Calculated properties

[r2SCAN meta-GGA] Co2Ga3 (P-3m1, trigonal): cell volume per atom = 13.5 Å^3/atom
[r2SCAN meta-GGA] PdSnSb (F-43m, cubic): interband contribution to ε_2 at 0.5 eV = 29, interband contribution to ε_2 at 0.75 eV = 16, interband contribution to ε_2 at 1 eV = 5.4, interband contribution to ε_2 at 1.25 eV = 17, interband contribution to ε_2 at 1.5 eV = 32, interband contribution to ε_2 at 2 eV = 29
[r2SCAN+rVV10] beta-tellurium(I) iodide: energy above hull (E_hull) = 0.0 meV/atom, atomization energy per atom = 2.07 eV per atom, density = 5.46 g/cm³, E_form (SOC) = -0.085 eV per atom [measured: density 5.56 g/cm³ (β, single crystal, X-ray density, X-ray diffraction); TeI (α, P-1): formation enthalpy -7.91 kJ/mol (298.15 K, e.m.f.)]
[r2SCAN+rVV10] Tl2Se5 (C2/m): calculated band gap = 0.43 eV
[r2SCAN meta-GGA] Gd3MnGaS7 (P63): minimum gallium–sulfur bond distance d_min = 2.25 angstrom, minimum manganese–sulfur bond distance d_min = 2.50 angstrom, minimum gadolinium–sulfur bond distance d_min = 2.78 angstrom
[r2SCAN meta-GGA] MgB12 (Fm-3m): G = 178 GPa, elastic modulus (E) = 416 GPa, Poisson ratio = 0.17, density = 2.50 g/cm³, modulus of hydrostatic compression = 209 GPa, universal anisotropy = 0.76 [measured: MgB12 (phase not stated): density 2.44 g/cm³ (pycnometry)]
[r2SCAN + SOC] FrAuS (Cmcm, orthorhombic): electronic band gap at the r2SCAN+SOC level = 1.95 eV
[r2SCAN meta-GGA] Ba2Au4Ga3Al (P-4m2): reflectivity at 450 nm = 61 %, reflectivity at 550 nm = 68 %, reflectivity at 633 nm = 66 %, reflectivity at 650 nm = 65 %
[r2SCAN meta-GGA] Sc6GeSb2Se3 (C2/m, monoclinic): ρλ figure of merit along the worst transport axis = 23.4 ×10⁻¹⁶ Ω m²
[r2SCAN meta-GGA] Ni2AlSi (P6_3/mmc, hexagonal): G = 96.9 GPa, elastic modulus (E) = 247 GPa, Poisson ratio = 0.27, density = 5.97 g/cm³, modulus of hydrostatic compression = 181 GPa, universal anisotropy = 0.12
[r2SCAN meta-GGA] Zr2FePdSb2 (I-42d, tetragonal): Pugh's ratio B/G = 2.03, longitudinal elastic wave velocity (v_l) = 5.31 km/s, transverse wave speed c_T = 2.90 km/s, average sound velocity = 3.23 km/s, Debye temperature (Θ_D) = 354 K, minimum lattice thermal conductivity κ_min = 0.84 W/(m K)
[r2SCAN+U] Tm2Cu(SO4)2(TeO3)2 (P-1, triclinic): total magnetic moment without the 4f contribution = 0.00 μB per formula unit